harmonic transition-state theory on optB88-vdW//rev-vdW-DF2 run on Si₂H₆* → SiH₃SiH₂* + H* on Rh(111) already carrying 6.0 × 10¹⁴ Cl adatoms/cm², 1.01 nm² cell (remark: the same calculation in rev-vdW-DF2 missed its lab check on clean surfaces' barriers; a bond is so stretched that an adsorbate may be little more than its pieces; an adsorbed state may be short-lived; the saddle has no imaginary mode on a rigid slab; the saddle is mainly another motion than the bond's breaking) finished: log10 of the backward rate constant in s⁻¹ (300 °C, per site at unit coverages) = -8.9
r2SCAN+rVV10 with HSE06 band edges run on h-BN (space group P63/mmc), W on B's site (remark: spin-orbit coupling matters here, and is left out; less sure for a partly filled d or f shell; an unsure finite-size correction; the host's gap may be too narrow) finished: transition level above valence band (+2/+1) = 1.04 eV, transition level below conduction band (+2/+1) = 4.48 eV
ωB97X-D3(BJ) run on gaseous ZrF4(OMe2)⁺, doublet, in loosely held pieces, cation of: (dimethyl ether)tetrafluorozirconium finished: zero-point energy = 2.338 eV
rev-vdW-DF2//r2SCAN+rVV10 run on NH₃ adsorbed on the bare a-InGaZnO₄ surface (a = amorphous), coverage 0.86 per nm², intact (remark: not checked against measurements; one small patch, and a learned potential made the glass) finished: adsorption energy (negative if bound) = -1.49 eV